Crystal  Case  Theory  Remark  Eth (thermochemical, 0 K) [eV]
gas-phase dissociative electron attachment e⁻ + ZrCl(NMe2) → ZrCl⁻ + NMe2  -  B2GP-PLYP-D3(BJ)//ωB97X-D3(BJ)  not checked against measurements; a ground state's spin is unsure; spin-contaminated  3.11
electron-impact fragmentation of FeCl(CO)₂ gas into the anion FeCl(CO)⁻ and the cation CO⁺  -  B2GP-PLYP-D3(BJ)//ωB97X-D3(BJ)  not checked against measurements; a ground state's spin is unsure; spin-contaminated  13.48
gas-phase dissociative electron attachment e⁻ + Ga(MeCp) → Ga + MeCp⁻  -  PBE0-D3(BJ)//ωB97X-D3(BJ)  not checked against measurements  1.93
the gas-phase dissociative electron attachment e⁻ + SnH2(NH2)2 → SnH2(NH2)⁻ + NH2  -  PBE0-D3(BJ)//ωB97X-D3(BJ)  not checked against measurements  1.30
gas-phase dissociative ionization e⁻ + SnMe3(dmae) → SnMe2(dmae)⁺ + CH3 + 2 e⁻  dmae: 2-dimethylaminoethoxo  PBE0-D3(BJ)//ωB97X-D3(BJ)  not checked against measurements  7.64
gas-phase dissociative electron attachment e⁻ + SnH3(SMe) → SnH3 + SMe⁻  -  PBE0-D3(BJ)//ωB97X-D3(BJ)  not checked against measurements  1.15
the gas-phase dissociative electron attachment e⁻ + TiF(OH)2 → Ti(OH)2 + F⁻  -  B2GP-PLYP-D3(BJ)//ωB97X-D3(BJ)  not checked against measurements  2.96
the gas-phase dissociative ionization e⁻ + CoCl2(PMe3) → CoCl2⁺ + PMe3 + 2 e⁻  -  ωB97M-V//ωB97X-D3(BJ)  not checked against measurements  12.12
gas-phase dissociative electron attachment e⁻ + CoMe(CO) → Co(CO)⁻ + CH3  -  r2SCAN-D4//ωB97X-D3(BJ)  not checked against measurements  1.62
the gas-phase ion-pair formation e⁻ + AlH2 → AlH⁺ + H⁻ + e⁻  -  PBE0-D3(BJ)//ωB97X-D3(BJ)  not checked against measurements  9.65
gas-phase dissociative electron attachment e⁻ + InMe(iPr) → InMe + iPr⁻  -  CCSD(T)//ωB97X-D3(BJ)  not checked against measurements  0.94
dissociative ionization of gas-phase Si(GeH₃)Cl₃ by electron impact to give Si(GeH₃)Cl₂⁺ + Cl + 2e⁻  -  CCSD(T)//ωB97X-D3(BJ)  not checked against measurements  11.82